Computed values

With DFT (r2SCAN), we obtain for Cd<sub>2</sub>PbO<sub>4</sub> in C2/m, no. 12 (remark: doubtful) a one-third of the trace of the high-frequency dielectric tensor of 6.465 and a n<sub>avg</sub> (long-wavelength limit, mean over directions) of 2.543. With DFT-PBEsol, we obtain for lead hafnate in R-3, no. 148 a one-third of the trace of the high-frequency dielectric tensor of 5.056 and a n<sub>avg</sub> (long-wavelength limit, mean over directions) of 2.249. With EV93, we obtain for RbNaCdTe2 in I-4m2 a one-third of the trace of the high-frequency dielectric tensor of 5.347 and a n<sub>avg</sub> (long-wavelength limit, mean over directions) of 2.312. Calculations on MgCd<sub>4</sub>SSe<sub>4</sub> in Imm2, no. 44 with DFT-PBEsol (remark: doubtful) yield a one-third of the trace of the high-frequency dielectric tensor of 6.905 and a n<sub>avg</sub> (long-wavelength limit, mean over directions) of 2.628.